Computed values

With DFT (PBEsol), we obtain for polar orthorhombic (Pca21) HfO2 with Al on 6.25% of the cation sites and Nb on 6.25% of the cation sites ((001) film at -2% biaxial strain, one quasi-random Hf28Al2Nb2O64 cell, single domain, axis 1 the long one and 3 along the polarization as counted from fluorite) (remark: not checked against measurements) a 33 component of the piezoelectric stress tensor e of -0.77 C m⁻², a 31 component of the piezoelectric stress tensor e of -1.29 C m⁻², a 32 component of the piezoelectric stress tensor e of -1.54 C m⁻², a 15 component of the piezoelectric stress tensor e of -0.22 C m⁻² and a 24 component of the piezoelectric stress tensor e of 0.68 C m⁻².

Calculations on polar orthorhombic (Pca21) HfO₂ with 6.25% Ce on the cation sites, the dopants filling adjacent cation planes in turn, normal to the b axis (fully relaxed Hf₃₀Ce₂O₆₄ supercell, single-domain, x_1 along the long axis and x_3 along P, with P referenced to fluorite) with DFT (PBEsol) (remark: not checked against measurements) yield a 33 component of the piezoelectric stress tensor e of -1.50 C m⁻², a 31 component of the piezoelectric stress tensor e of -1.52 C m⁻², a 32 component of the piezoelectric stress tensor e of -1.43 C m⁻², a 15 component of the piezoelectric stress tensor e of -0.20 C m⁻² and a 24 component of the piezoelectric stress tensor e of 0.67 C m⁻².

With DFT (PBEsol), we obtain for polar orthorhombic ZrO₂ containing Ge on 3.12% of cation sites and uncompensated V_O on 3.12% of O sites (fully relaxed (zero stress), one Zr₃₁GeO₆₂ SQS realization, single ferroelectric domain, Voigt axes 1 ∥ long lattice vector and 3 ∥ P counted from fluorite) (remark: not checked against measurements) a 33 component of the piezoelectric stress tensor e of -1.59 C m⁻², a 31 component of the piezoelectric stress tensor e of -1.52 C m⁻², a 32 component of the piezoelectric stress tensor e of -1.96 C m⁻², a 15 component of the piezoelectric stress tensor e of -0.23 C m⁻² and a 24 component of the piezoelectric stress tensor e of 0.75 C m⁻².

Calculations on wurtzite ZnO co-doped with Li (25% of cation sites) and Ga (25% of cation sites) (fully relaxed, single Zn₂₄Li₁₂Ga₁₂O₄₈ SQS, single domain) with r2SCAN+rVV10 (remark: not checked against measurements) yield a 33 component of the piezoelectric stress tensor e of 1.31 C m⁻², a 31 component of the piezoelectric stress tensor e of -0.56 C m⁻², a 15 component of the piezoelectric stress tensor e of -0.52 C m⁻² and an e31,f of -1.15 C m⁻².

Calculations on wurtzite Al₀.₇₅Sc₀.₂₅N co-doped with Ca (2.08% of cation sites) and Zr (2.08% of cation sites) (fully relaxed, single Al₃₄Sc₁₂ZrCaN₄₈ SQS, single domain) with r2SCAN+rVV10 (remark: not checked against measurements) yield a 33 component of the piezoelectric stress tensor e of 2.22 C m⁻², a 31 component of the piezoelectric stress tensor e of -0.70 C m⁻², a 15 component of the piezoelectric stress tensor e of -0.30 C m⁻² and an e31,f of -1.88 C m⁻².

With DFT-LDA, we obtain for polar orthorhombic (Pca21) ZrO2 ((001) film at +3% biaxial strain, single domain, axis 1 the long one and 3 along the polarization as counted from fluorite) (remark: not checked against measurements) a 33 component of the piezoelectric stress tensor e of -2.62 C m⁻², a 31 component of the piezoelectric stress tensor e of -2.96 C m⁻², a 32 component of the piezoelectric stress tensor e of -2.20 C m⁻², a 15 component of the piezoelectric stress tensor e of -0.61 C m⁻² and a 24 component of the piezoelectric stress tensor e of 0.53 C m⁻².

With r2SCAN meta-GGA, we obtain for Pca2₁ Hf₀.₅Zr₀.₅O₂ with 6.25% Sm on cation sites, compensated by vacancies on 1.56% of O sites (fully relaxed (zero stress), one Hf₁₅Zr₁₅Sm₂O₆₃ SQS realization, single ferroelectric domain, Voigt axes 1 ∥ long lattice vector and 3 ∥ P counted from fluorite) (remark: not checked against measurements) a 33 component of the piezoelectric stress tensor e of -1.39 C m⁻², a 31 component of the piezoelectric stress tensor e of -1.68 C m⁻², a 32 component of the piezoelectric stress tensor e of -1.66 C m⁻², a 15 component of the piezoelectric stress tensor e of -0.28 C m⁻² and a 24 component of the piezoelectric stress tensor e of 0.64 C m⁻².

With HSE06 hybrid DFT, we obtain for wurtzite Al0.83Sc0.17N with La on 12.5% of the cation sites (stress-free, one quasi-random Al34Sc8La6N48 cell, single domain) (remark: not checked against measurements) a 33 component of the piezoelectric stress tensor e of 2.08 C m⁻², a 31 component of the piezoelectric stress tensor e of -0.62 C m⁻², a 15 component of the piezoelectric stress tensor e of -0.45 C m⁻² and an e31,f of -1.63 C m⁻².

With HSE06 hybrid DFT, we obtain for wurtzite GaN with Mg on 8.33% of the cation sites and Sn on 8.33% of the cation sites (stress-free, one quasi-random Ga40Mg4Sn4N48 cell, single domain) (remark: not checked against measurements) a 33 component of the piezoelectric stress tensor e of 0.94 C m⁻², a 31 component of the piezoelectric stress tensor e of -0.46 C m⁻², a 15 component of the piezoelectric stress tensor e of -0.32 C m⁻² and an e31,f of -0.72 C m⁻².

With HSE06 hybrid DFT, we obtain for polar orthorhombic (Pca21) ZrO2 with Al on 6.25% of the cation sites, Ge on 3.12% of the cation sites and compensating vacancies on 1.56% of the O sites (stress-free, one quasi-random Zr29Al2GeO63 cell, single domain, axis 1 the long one and 3 along the polarization as counted from fluorite) (remark: not checked against measurements; the polar phase is strongly distorted) a 33 component of the piezoelectric stress tensor e of -1.22 C m⁻², a 31 component of the piezoelectric stress tensor e of -1.48 C m⁻², a 32 component of the piezoelectric stress tensor e of -1.70 C m⁻², a 15 component of the piezoelectric stress tensor e of -0.22 C m⁻² and a 24 component of the piezoelectric stress tensor e of 0.94 C m⁻².

Calculations on Pca2_1 HfO₂:W with 6.25% W and 3.12% charge-compensating vacancies, both on the cation sublattice (fully relaxed (zero stress), one Hf₂₉W₂O₆₄ SQS realization, single ferroelectric domain, Voigt axes 1 ∥ long lattice vector and 3 ∥ P counted from fluorite) with DFT (PBEsol) (remark: not checked against measurements) yield a 33 component of the piezoelectric stress tensor e of -1.44 C m⁻², a 31 component of the piezoelectric stress tensor e of -2.02 C m⁻², a 32 component of the piezoelectric stress tensor e of -1.49 C m⁻², a 15 component of the piezoelectric stress tensor e of -0.28 C m⁻² and a 24 component of the piezoelectric stress tensor e of 0.56 C m⁻².

With r2SCAN meta-GGA, we obtain for wurtzite GaN co-doped with Mg (8.33% of cation sites) and Si (8.33% of cation sites) ((0001) film, -2% epitaxial strain, one Ga₄₀Mg₄Si₄N₄₈ SQS supercell, single-domain state) (remark: not checked against measurements) a 33 component of the piezoelectric stress tensor e of 0.50 C m⁻², a 31 component of the piezoelectric stress tensor e of -0.61 C m⁻², a 15 component of the piezoelectric stress tensor e of -0.40 C m⁻² and an e31,f of -0.74 C m⁻².

Calculations on O-deficient orthorhombic Pca2_1 HfO₂ with uncompensated vacancies on 3.12% of the O sites (fully relaxed Hf₃₂O₆₂ supercell, single-domain, x_1 along the long axis and x_3 along P, with P referenced to fluorite) with HSE06 hybrid DFT (remark: not checked against measurements) yield a 33 component of the piezoelectric stress tensor e of -1.47 C m⁻², a 31 component of the piezoelectric stress tensor e of -1.66 C m⁻², a 32 component of the piezoelectric stress tensor e of -1.35 C m⁻², a 15 component of the piezoelectric stress tensor e of -0.25 C m⁻² and a 24 component of the piezoelectric stress tensor e of 0.56 C m⁻².

With DFT-LDA, we obtain for polar orthorhombic (Pca21) HfO2 with Lu on 12.5% of the cation sites and Ta on 12.5% of the cation sites (stress-free, one quasi-random Hf24Lu4Ta4O64 cell, single domain, axis 1 the long one and 3 along the polarization as counted from fluorite) (remark: not checked against measurements) a 33 component of the piezoelectric stress tensor e of -1.47 C m⁻², a 31 component of the piezoelectric stress tensor e of -1.37 C m⁻², a 32 component of the piezoelectric stress tensor e of -1.33 C m⁻², a 15 component of the piezoelectric stress tensor e of -0.18 C m⁻² and a 24 component of the piezoelectric stress tensor e of 0.74 C m⁻².

With DFT-LDA, we obtain for polar orthorhombic ZrO₂ (space group 29) with a cation-site Ce fraction of 18.8% (fully relaxed (zero stress), one Zr₂₆Ce₆O₆₄ SQS realization, single ferroelectric domain, Voigt axes 1 ∥ long lattice vector and 3 ∥ P counted from fluorite) (remark: not checked against measurements) a 33 component of the piezoelectric stress tensor e of -1.30 C m⁻², a 31 component of the piezoelectric stress tensor e of 0.36 C m⁻², a 32 component of the piezoelectric stress tensor e of -1.00 C m⁻², a 15 component of the piezoelectric stress tensor e of 0.05 C m⁻² and a 24 component of the piezoelectric stress tensor e of 0.89 C m⁻².

With r2SCAN+rVV10, we obtain for Gd-doped wurtzite AlN with Gd on 8.33% of cation sites ((0001) film, +2% epitaxial strain, one Al₄₄Gd₄N₄₈ SQS supercell, single-domain state) (remark: not checked against measurements) a 33 component of the piezoelectric stress tensor e of 2.02 C m⁻², a 31 component of the piezoelectric stress tensor e of -0.53 C m⁻², a 15 component of the piezoelectric stress tensor e of -0.20 C m⁻² and an e31,f of -1.30 C m⁻².

Calculations on wurtzite-type GaN substituted with beryllium on 6.25% of the cation sites and compensating nitrogen vacancies on 2.08% of the nitrogen sites (fully relaxed, single Ga₄₅Be₃N₄₇ SQS, single domain) with r2SCAN meta-GGA (remark: not checked against measurements) yield a 33 component of the piezoelectric stress tensor e of 0.73 C m⁻², a 31 component of the piezoelectric stress tensor e of -0.37 C m⁻², a 15 component of the piezoelectric stress tensor e of -0.25 C m⁻² and an e31,f of -0.54 C m⁻².

Calculations on polar orthorhombic (Pca21) Hf0.5Zr0.5O2 with Ce on 9.38% of the cation sites (stress-free, one quasi-random Zr15Hf14Ce3O64 cell, single domain, axis 1 the long one and 3 along the polarization as counted from fluorite) with r2SCAN meta-GGA (remark: not checked against measurements) yield a 33 component of the piezoelectric stress tensor e of -1.46 C m⁻², a 31 component of the piezoelectric stress tensor e of -1.80 C m⁻², a 32 component of the piezoelectric stress tensor e of -1.59 C m⁻², a 15 component of the piezoelectric stress tensor e of -0.25 C m⁻² and a 24 component of the piezoelectric stress tensor e of 0.67 C m⁻².

With r2SCAN meta-GGA, we obtain for wurtzite GaN co-doped with Zn (8.33% of cation sites) and Ti (8.33% of cation sites) (fully relaxed, single Ga₄₀Zn₄Ti₄N₄₈ SQS, single domain) (remark: not checked against measurements) a 33 component of the piezoelectric stress tensor e of 0.83 C m⁻², a 31 component of the piezoelectric stress tensor e of -0.39 C m⁻², a 15 component of the piezoelectric stress tensor e of -0.23 C m⁻² and an e31,f of -0.63 C m⁻².

With r2SCAN meta-GGA, we obtain for polar orthorhombic (Pca21) Hf0.5Zr0.5O2 with Cd on 9.38% of the cation sites and compensating vacancies on 4.69% of the O sites (stress-free, one quasi-random Zr15Hf14Cd3O61 cell, single domain, axis 1 the long one and 3 along the polarization as counted from fluorite) (remark: not checked against measurements; the polar phase is strongly distorted; a more distorted form of the stress-free polar phase is lower; functionals disagree widely) a 33 component of the piezoelectric stress tensor e of -0.74 C m⁻².

Calculations on polar orthorhombic (Pca21) HfO2 with Ba on 3.12% of the cation sites and compensating vacancies on 1.56% of the O sites ((111) film at +3% biaxial strain, one quasi-random Hf31BaO63 cell, single domain, axis 1 the long one and 3 along the polarization as counted from fluorite) with DFT-LDA (remark: not checked against measurements; functionals disagree widely) yield a 33 component of the piezoelectric stress tensor e of -1.54 C m⁻².

With DFT (PBEsol), we obtain for wurtzite AlN with Ca on 16.7% of the cation sites and Ti on 16.7% of the cation sites ((0001) film at +1% biaxial strain, one quasi-random Al32Ca8Ti8N48 cell, single domain) (remark: not checked against measurements) a 33 component of the piezoelectric stress tensor e of 1.85 C m⁻², a 31 component of the piezoelectric stress tensor e of -0.54 C m⁻², a 15 component of the piezoelectric stress tensor e of -0.24 C m⁻² and an e31,f of -1.55 C m⁻².

With DFT-LDA, we obtain for polar orthorhombic (Pca21) HfO2 with Ca on 3.12% of the cation sites and compensating vacancies on 1.56% of the O sites ((001) film at -3% biaxial strain, one quasi-random Hf31CaO63 cell, single domain, axis 1 the long one and 3 along the polarization as counted from fluorite) (remark: not checked against measurements; functionals disagree widely) a 33 component of the piezoelectric stress tensor e of -0.59 C m⁻².

Calculations on Ga-doped wurtzite Al₀.₆₇Sc₀.₃₃N with Ga on 16.7% of cation sites ((0001) film, 0% epitaxial strain, one Al₂₄Sc₁₆Ga₈N₄₈ SQS supercell, single-domain state) with r2SCAN meta-GGA (remark: not checked against measurements) yield a 33 component of the piezoelectric stress tensor e of 2.23 C m⁻², a 31 component of the piezoelectric stress tensor e of -0.67 C m⁻², a 15 component of the piezoelectric stress tensor e of -0.24 C m⁻² and an e31,f of -1.98 C m⁻².